Calculated properties

Ru in the Σ17 (410)[001] symmetrical tilt grain boundary of fcc Cu, sitting substitutionally on Cu positions, solute excess counted as 1.26 solute atoms per nm²; r²SCAN (remark: the functionals differ on the solute's moment); moment on the Ru solute atom: 1.36 Bohr magnetons